Relaxed structures from a DFT study of Zr on Si's site at the 90° Shockley partial in Si (Fd-3m)

They can include metastable forms and reference structures, such as a clean host or a free molecule. Learned potentials proposed many of the starting structures, and made any amorphous part.

The defect in the dipole's cell (Si575Zr, charge +1), relaxed in r2SCAN:
576
Lattice="18.8602 -18.9094 0.0129 21.0645 18.9094 -0.0214 0 0 15.3992" pbc="T T T"
Si 21.826 -15.348 0.012
Si 21.736 -12.989 0.011
Si 17.283 -12.208 0.008
Si 23.922 -12.161 0.013
Si 10.546 -9.874 0.006
Si 17.258 -9.842 0.009
Si 23.9 -9.818 0.014
Si 19.485 -9.057 0.012
Si 19.518 -6.695 0.017
Si 26.133 -6.697 0.016
Si 8.264 -5.882 0.003
Si 15.071 -5.9 0.006
Si 21.745 -5.905 0.019
Si 28.345 -5.932 0.04
Si 15.17 -3.533 0.008
Si 21.852 -3.547 0.024
Si 3.682 -2.754 0.008
Si 17.445 -2.761 0.013
Si 24.085 -2.756 0.024
Si 17.739 -0.412 0.021
Si 24.285 -0.398 0.043
Si 1.079 0.398 0.009
Si 19.976 0.397 0.011
Si 20.259 2.747 0.015
Si 26.976 2.745 0.021
Si 7.338 2.791 0
Si 13.745 2.891 0.021
Si 29.319 3.397 0.012
Si 22.506 3.547 0.018
Si 15.956 3.597 0.013
Si 29.353 5.806 0.005
Si 16.021 5.931 0.013
Si 22.619 5.906 0.009
Si 18.23 6.707 0.006
Si 24.862 6.684 0.012
Si 11.647 9.061 -0.004
Si 18.254 9.054 0.002
Si 24.895 9.051 0
Si 13.863 9.797 0.031
Si 20.46 9.85 -0.004
Si 27.131 9.831 0.005
Si 20.426 12.207 -0.013
Si 27.107 12.207 -0.007
Si 22.635 12.998 -0.014
Si 28.403 -3.586 0.069
Si 30.612 -2.859 0.146
Si 3.345 -0.395 0.068
Si 7.628 0.428 0.068
Si 26.498 0.43 0.113
Si 13.848 12.122 0.065
Si 13.349 0.609 0.268
Si 31.109 -0.597 0.602
Si 11.134 0.615 1.257
Si 33.313 -0.601 1.625
Si 11.723 -3.426 1.805
Si 10.577 2.866 1.762
Si 16.314 -16.148 1.917
Si 18.518 -15.347 1.929
Si 18.417 -12.989 1.929
Si 25.023 -12.958 1.924
Si 13.89 -12.26 1.925
Si 20.626 -12.2 1.933
Si 13.891 -9.867 1.922
Si 20.596 -9.842 1.934
Si 27.189 -9.82 1.914
Si 16.131 -9.066 1.935
Si 29.409 -9.098 1.933
Si 9.433 -9.042 1.932
Si 22.805 -9.043 1.939
Si 29.409 -6.778 1.945
Si 16.167 -6.69 1.942
Si 22.835 -6.692 1.943
Si 9.438 -6.636 1.923
Si 18.413 -5.912 1.943
Si 25.05 -5.91 1.939
Si 11.69 -5.825 1.865
Si 4.836 -3.53 1.937
Si 33.751 -2.887 1.906
Si 20.767 -2.754 1.95
Si 7.061 -2.704 1.949
Si 14.061 -2.704 1.913
Si 37.697 0.4 1.869
Si 16.97 2.746 1.942
Si 4.073 2.762 1.927
Si 23.597 2.755 1.947
Si 32.722 3.376 1.903
Si 19.193 3.542 1.943
Si 6.226 3.608 1.903
Si 12.712 3.726 1.925
Si 32.714 5.793 1.904
Si 19.301 5.898 1.933
Si 25.977 5.898 1.942
Si 12.737 6.034 1.935
Si 28.249 6.628 1.945
Si 14.957 6.721 1.94
Si 21.523 6.699 1.933
Si 8.343 6.766 1.866
Si 14.966 9.046 1.949
Si 28.269 9.03 1.927
Si 21.56 9.06 1.924
Si 17.16 9.842 1.927
Si 23.783 9.851 1.922
Si 17.126 12.187 1.917
Si 23.76 12.216 1.914
Si 19.317 12.989 1.912
Si 25.983 13.014 1.915
Si 19.214 15.341 1.896
Si 21.401 16.146 1.9
Si 21.072 18.504 1.899
Si 31.607 -6.027 2.012
Si 25.138 -3.558 1.951
Si 18.519 -3.548 1.951
Si 27.35 -2.785 1.985
Si 14.53 -0.375 2.015
Si 20.986 -0.398 1.966
Si 27.571 -0.427 1.977
Si 4.476 0.415 1.989
Si 16.75 0.393 1.972
Si 23.222 0.41 1.958
Si 30.37 2.637 2.005
Si 25.883 3.532 1.961
Si 31.588 -3.704 2.067
Si 6.789 -0.338 2.102
Si 29.788 0.329 2.281
Si 11.235 -0.342 3.464
Si 34.278 0.34 3.617
Si 9.468 3.682 3.698
Si 15.063 -13.01 3.844
Si 26.091 -9.07 3.846
Si 12.778 -9.032 3.839
Si 12.795 -6.632 3.821
Si 8.313 -3.386 3.848
Si 10.662 -2.649 3.752
Si 36.579 -0.414 3.751
Si 1.095 0.405 3.824
Si 33.987 2.703 3.798
Si 13.685 2.78 3.833
Si 36.209 3.533 3.814
Si 9.45 6.007 3.768
Si 31.608 6.636 3.838
Si 18.246 9.033 3.846
Si 24.909 9.077 3.849
Si 20.452 9.838 3.849
Si 27.151 9.871 3.841
Si 20.422 12.195 3.837
Si 27.149 12.261 3.835
Si 16.03 12.954 3.848
Si 22.628 12.988 3.837
Si 22.524 15.346 3.826
Si 18.116 16.147 3.817
Si 19.642 -16.144 3.854
Si 21.83 -15.343 3.862
Si 21.731 -12.991 3.859
Si 17.286 -12.214 3.853
Si 23.925 -12.195 3.858
Si 10.549 -9.869 3.852
Si 23.891 -9.85 3.86
Si 17.263 -9.848 3.855
Si 19.488 -9.061 3.859
Si 19.524 -6.701 3.863
Si 26.097 -6.742 3.862
Si 28.312 -6.04 3.864
Si 15.057 -5.872 3.865
Si 21.748 -5.905 3.867
Si 8.326 -5.8 3.856
Si 28.335 -3.732 3.883
Si 34.824 -3.611 3.852
Si 15.131 -3.496 3.876
Si 21.851 -3.549 3.871
Si 3.66 -2.763 3.853
Si 24.075 -2.756 3.872
Si 17.424 -2.747 3.88
Si 3.329 -0.404 3.857
Si 17.703 -0.396 3.948
Si 24.284 -0.4 3.869
Si 13.431 0.423 3.908
Si 19.961 0.4 3.919
Si 26.503 0.38 3.865
Si 26.981 2.711 3.897
Si 20.263 2.751 3.873
Si 7.293 2.893 3.855
Si 15.906 3.537 3.863
Si 22.509 3.553 3.871
Si 29.354 5.828 3.9
Si 16.002 5.885 3.859
Si 22.625 5.916 3.859
Si 18.213 6.682 3.856
Si 24.867 6.705 3.859
Si 11.644 6.769 3.857
Si 11.643 9.089 3.864
Si 13.866 9.802 3.874
Si 13.854 12.125 3.897
Si 30.476 -2.882 3.997
Si 29.321 3.428 3.954
Si 7.701 0.603 4.119
Si 29.914 -0.629 4.48
Si 9.904 0.606 5.123
Si 27.729 -0.612 5.574
Si 33.455 -0.423 5.647
Si 10.444 2.849 5.63
Si 11.713 -3.434 5.738
Si 37.702 0.398 5.677
Si 8.357 6.748 5.718
Si 19.226 15.346 5.743
Si 21.104 18.513 5.725
Si 16.299 -16.152 5.765
Si 18.508 -15.355 5.779
Si 18.411 -12.995 5.781
Si 25.021 -12.943 5.797
Si 13.943 -12.204 5.77
Si 20.621 -12.207 5.785
Si 13.918 -9.827 5.763
Si 20.589 -9.85 5.787
Si 27.197 -9.827 5.766
Si 22.798 -9.058 5.785
Si 29.404 -9.065 5.799
Si 9.432 -9.04 5.777
Si 16.153 -9.047 5.779
Si 16.186 -6.679 5.78
Si 22.823 -6.71 5.792
Si 29.406 -6.742 5.808
Si 9.437 -6.641 5.778
Si 31.617 -6.014 5.825
Si 18.431 -5.906 5.788
Si 25.034 -5.94 5.788
Si 11.685 -5.83 5.759
Si 25.1 -3.603 5.798
Si 4.82 -3.547 5.771
Si 18.541 -3.547 5.794
Si 27.309 -2.892 5.792
Si 33.718 -2.791 5.754
Si 7.031 -2.706 5.765
Si 14.02 -2.697 5.823
Si 20.792 -2.75 5.802
Si 21.066 -0.399 5.82
Si 4.312 0.408 5.812
Si 23.306 0.409 5.816
Si 16.953 2.743 5.796
Si 30.64 2.687 5.849
Si 4.074 2.774 5.777
Si 23.6 2.76 5.797
Si 19.185 3.539 5.794
Si 25.872 3.541 5.797
Si 32.864 3.512 5.757
Si 6.234 3.63 5.799
Si 12.657 3.581 5.759
Si 12.703 5.927 5.768
Si 19.297 5.898 5.785
Si 25.973 5.908 5.786
Si 32.786 5.887 5.756
Si 14.924 6.671 5.78
Si 21.522 6.694 5.784
Si 28.224 6.691 5.785
Si 14.953 9.004 5.782
Si 21.559 9.055 5.775
Si 28.257 9.07 5.771
Si 17.153 9.809 5.769
Si 23.782 9.844 5.775
Si 17.135 12.152 5.755
Si 23.754 12.208 5.764
Si 19.317 12.987 5.758
Si 25.977 12.998 5.761
Si 21.413 16.15 5.751
Si 31.596 -3.689 5.863
Si 6.522 -0.373 5.878
Si 16.58 0.402 5.869
Si 14.259 -0.336 5.958
Si 31.274 0.376 6.06
Si 9.811 -0.373 7.309
Si 34.832 -3.638 7.646
Si 10.411 -2.68 7.595
Si 36.732 -0.409 7.635
Si 26.805 0.362 7.58
Si 34.525 0.371 7.562
Si 9.463 3.674 7.589
Si 9.44 5.997 7.645
Si 19.635 -16.147 7.708
Si 21.826 -15.347 7.714
Si 15.073 -12.991 7.701
Si 21.736 -12.989 7.711
Si 17.294 -12.199 7.708
Si 23.922 -12.16 7.713
Si 10.554 -9.852 7.704
Si 17.266 -9.833 7.71
Si 23.901 -9.817 7.713
Si 12.79 -9.046 7.69
Si 19.493 -9.049 7.713
Si 26.11 -9.037 7.692
Si 12.819 -6.662 7.671
Si 19.529 -6.687 7.719
Si 26.136 -6.696 7.711
Si 8.264 -5.881 7.703
Si 15.076 -5.894 7.707
Si 21.759 -5.896 7.72
Si 28.348 -5.933 7.733
Si 28.405 -3.589 7.742
Si 8.187 -3.507 7.693
Si 15.174 -3.529 7.71
Si 21.874 -3.536 7.731
Si 3.683 -2.754 7.711
Si 17.449 -2.757 7.717
Si 24.116 -2.743 7.727
Si 17.746 -0.409 7.73
Si 24.477 -0.399 7.68
Si 1.076 0.398 7.717
Si 19.988 0.397 7.725
Si 20.264 2.748 7.72
Si 27.04 2.725 7.68
Si 34.022 2.71 7.682
Si 7.337 2.791 7.7
Si 13.742 2.892 7.722
Si 22.512 3.546 7.723
Si 29.339 3.491 7.688
Si 15.952 3.599 7.715
Si 36.23 3.552 7.683
Si 16.019 5.933 7.713
Si 22.621 5.906 7.712
Si 29.361 5.872 7.687
Si 11.644 6.741 7.689
Si 18.227 6.709 7.708
Si 24.864 6.684 7.715
Si 31.616 6.66 7.679
Si 11.644 9.066 7.698
Si 18.253 9.055 7.702
Si 24.896 9.052 7.703
Si 13.868 9.779 7.702
Si 27.131 9.836 7.705
Si 20.459 9.852 7.698
Si 13.861 12.098 7.706
Si 20.427 12.209 7.688
Si 27.106 12.211 7.693
Si 16.038 12.933 7.668
Si 22.635 13.001 7.689
Si 22.537 15.36 7.682
Si 18.123 16.136 7.664
Si 30.619 -2.873 7.82
Si 3.343 -0.395 7.772
Si 7.626 0.428 7.767
Si 13.343 0.611 7.97
Si 31.175 -0.615 8.204
Si 11.13 0.616 8.958
Si 33.337 -0.618 9.307
Si 11.722 -3.424 9.505
Si 10.575 2.867 9.463
Si 16.315 -16.146 9.628
Si 18.519 -15.345 9.634
Si 18.42 -12.986 9.633
Si 25.023 -12.957 9.624
Si 13.905 -12.24 9.625
Si 20.63 -12.195 9.635
Si 13.9 -9.852 9.622
Si 20.603 -9.836 9.635
Si 27.189 -9.819 9.613
Si 16.139 -9.057 9.636
Si 29.403 -9.089 9.639
Si 9.434 -9.038 9.634
Si 22.814 -9.034 9.64
Si 29.411 -6.763 9.645
Si 16.174 -6.682 9.642
Si 22.852 -6.68 9.644
Si 9.439 -6.634 9.624
Si 18.422 -5.905 9.644
Si 25.073 -5.894 9.64
Si 11.691 -5.823 9.566
Si 4.835 -3.531 9.64
Si 33.777 -2.905 9.585
Si 14.059 -2.702 9.612
Si 20.783 -2.748 9.648
Si 21.07 -0.397 9.643
Si 27.689 -0.385 9.622
Si 23.353 0.394 9.611
Si 37.693 0.401 9.6
Si 23.63 2.746 9.636
Si 4.073 2.763 9.629
Si 16.968 2.751 9.643
Si 32.759 3.425 9.596
Si 19.193 3.546 9.643
Si 25.921 3.494 9.633
Si 6.226 3.609 9.604
Si 12.71 3.728 9.626
Si 32.732 5.829 9.602
Si 19.3 5.902 9.633
Si 25.994 5.874 9.628
Si 12.735 6.035 9.635
Si 28.254 6.638 9.644
Si 14.954 6.728 9.638
Si 21.523 6.7 9.633
Si 8.343 6.767 9.566
Si 28.269 9.036 9.627
Si 14.962 9.054 9.642
Si 21.559 9.061 9.625
Si 17.159 9.844 9.625
Si 23.784 9.851 9.624
Si 17.124 12.187 9.615
Si 23.759 12.216 9.617
Si 19.315 12.991 9.613
Si 25.983 13.011 9.619
Si 19.211 15.343 9.6
Si 21.398 16.147 9.605
Si 21.07 18.505 9.614
Si 31.639 -6.109 9.66
Si 31.651 -3.816 9.668
Si 18.53 -3.541 9.652
Si 25.18 -3.537 9.659
Si 27.414 -2.757 9.68
Si 7.06 -2.705 9.651
Si 14.527 -0.374 9.715
Si 4.476 0.415 9.693
Si 16.745 0.397 9.672
Si 30.412 2.765 9.651
Si 6.789 -0.339 9.803
Si 30.036 0.465 9.856
Si 11.233 -0.343 11.164
Si 34.198 0.314 11.356
Si 9.468 3.683 11.398
Si 15.055 -13.016 11.548
Si 26.105 -9.053 11.547
Si 12.778 -9.031 11.54
Si 12.796 -6.632 11.522
Si 8.313 -3.388 11.549
Si 10.661 -2.65 11.453
Si 36.529 -0.418 11.465
Si 1.096 0.407 11.534
Si 33.963 2.689 11.507
Si 13.685 2.781 11.531
Si 36.191 3.524 11.519
Si 9.45 6.008 11.469
Si 31.608 6.637 11.54
Si 24.877 6.689 11.547
Si 18.242 9.037 11.548
Si 24.913 9.066 11.543
Si 20.449 9.839 11.549
Si 27.154 9.862 11.547
Si 20.417 12.197 11.539
Si 27.15 12.255 11.539
Si 16.028 12.951 11.549
Si 22.624 12.988 11.538
Si 22.519 15.346 11.53
Si 18.104 16.148 11.52
Si 19.643 -16.142 11.559
Si 21.832 -15.339 11.564
Si 21.735 -12.985 11.56
Si 17.281 -12.216 11.555
Si 23.931 -12.185 11.559
Si 10.55 -9.869 11.554
Si 17.262 -9.849 11.556
Si 23.901 -9.837 11.561
Si 19.489 -9.06 11.56
Si 19.529 -6.699 11.562
Si 26.118 -6.716 11.566
Si 28.339 -5.999 11.584
Si 15.057 -5.871 11.564
Si 21.755 -5.902 11.566
Si 8.326 -5.803 11.557
Si 28.425 -3.673 11.607
Si 34.815 -3.617 11.558
Si 15.131 -3.494 11.573
Si 21.863 -3.545 11.57
Si 30.715 -3.022 11.62
Si 3.657 -2.764 11.555
Si 24.096 -2.755 11.573
Si 17.425 -2.745 11.575
Si 3.329 -0.404 11.561
Si 17.721 -0.396 11.63
Si 24.355 -0.408 11.568
Si 13.429 0.423 11.606
Si 19.99 0.397 11.585
Si 26.595 0.37 11.601
Si 20.273 2.749 11.564
Si 27.012 2.714 11.593
Si 7.293 2.894 11.555
Si 15.903 3.547 11.563
Si 22.522 3.545 11.555
Si 29.357 5.827 11.597
Si 15.997 5.897 11.562
Si 22.631 5.909 11.552
Si 18.211 6.686 11.556
Si 11.644 6.771 11.556
Si 11.642 9.091 11.564
Si 13.867 9.801 11.577
Si 13.854 12.121 11.6
Si 29.342 3.429 11.651
Si 7.703 0.604 11.818
Zr 29.238 -0.922 11.885
Si 9.905 0.606 12.823
Si 10.446 2.85 13.33
Si 11.713 -3.436 13.438
Si 33.264 -0.453 13.362
Si 37.676 0.39 13.379
Si 8.357 6.748 13.418
Si 19.211 15.347 13.448
Si 21.088 18.512 13.426
Si 16.287 -16.158 13.468
Si 18.499 -15.358 13.48
Si 18.408 -12.997 13.482
Si 25.022 -12.942 13.497
Si 13.921 -12.225 13.472
Si 20.62 -12.207 13.485
Si 13.908 -9.844 13.463
Si 20.591 -9.848 13.487
Si 27.197 -9.828 13.468
Si 16.144 -9.056 13.478
Si 22.801 -9.053 13.485
Si 29.402 -9.065 13.498
Si 9.431 -9.048 13.48
Si 16.18 -6.686 13.478
Si 22.828 -6.703 13.493
Si 29.412 -6.741 13.524
Si 9.437 -6.646 13.479
Si 18.426 -5.91 13.485
Si 25.043 -5.928 13.493
Si 11.684 -5.833 13.46
Si 18.536 -3.551 13.487
Si 25.126 -3.588 13.494
Si 4.82 -3.548 13.471
Si 20.786 -2.752 13.493
Si 27.33 -2.813 13.538
Si 33.711 -2.792 13.463
Si 7.031 -2.707 13.464
Si 14.02 -2.698 13.521
Si 21.06 -0.401 13.498
Si 4.318 0.41 13.511
Si 23.295 0.411 13.489
Si 30.594 2.577 13.545
Si 16.956 2.744 13.49
Si 4.077 2.775 13.476
Si 23.597 2.76 13.491
Si 19.189 3.537 13.485
Si 25.87 3.535 13.491
Si 32.811 3.463 13.462
Si 6.236 3.631 13.498
Si 12.659 3.581 13.458
Si 32.762 5.848 13.459
Si 12.705 5.926 13.467
Si 19.298 5.897 13.48
Si 25.973 5.901 13.482
Si 14.921 6.684 13.487
Si 21.525 6.69 13.477
Si 28.231 6.664 13.497
Si 14.946 9.021 13.498
Si 21.559 9.052 13.471
Si 28.26 9.05 13.478
Si 17.15 9.813 13.473
Si 23.784 9.838 13.469
Si 17.125 12.156 13.463
Si 23.754 12.203 13.46
Si 19.309 12.989 13.461
Si 25.976 12.996 13.461
Si 21.402 16.149 13.452
Si 31.629 -6.046 13.556
Si 31.615 -3.739 13.612
Si 6.526 -0.373 13.577
Si 16.588 0.402 13.554
Si 27.522 -0.464 13.681
Si 14.265 -0.337 13.651
Si 30.972 0.191 13.734
Si 9.813 -0.374 15.009
Si 34.449 0.346 15.224
Si 10.413 -2.681 15.294
Si 36.679 -0.413 15.324
Si 9.465 3.674 15.289
Si 9.442 5.997 15.345
Si 19.635 -16.148 15.404
Si 15.06 -13.006 15.4
Si 12.782 -9.059 15.389
Si 26.109 -9.038 15.393
Si 12.815 -6.672 15.37
Si 34.81 -3.634 15.365
Si 8.188 -3.508 15.392
Si 33.991 2.685 15.38
Si 36.203 3.537 15.382
Si 31.599 6.63 15.382
Si 11.647 6.738 15.386
Si 16.029 12.938 15.38
Si 22.536 15.358 15.378
Si 18.105 16.136 15.37
